DFT-r2SCAN run on Mn2CoZn (space group P4mm), (110) surface, 8.0 Å film (remark: doubtful: it includes the strain energy of another functional's geometry) finished: specific surface energy = 1.71 J/m^2
r2SCAN+D3(BJ)-ATM run on AgBiOSe(101) surface (space group P4/nmm), film thickness 7.3 Å finished: specific surface energy = 0.80 J/m^2
DFT-PBEsol run on Bi (space group P63/mmc), (10-11) surface, 7.7 Å film finished: specific surface energy = 0.49 J/m^2 [expt.: Bi (phase not stated): mean surface energy 0.55 J/m² (523 K)]
MACE-MPA-0 (machine-learned potential) run on InGa₂BAs₄(010) surface (space group Cm), film thickness 5.9 Å finished: specific surface energy = 0.38 J/m^2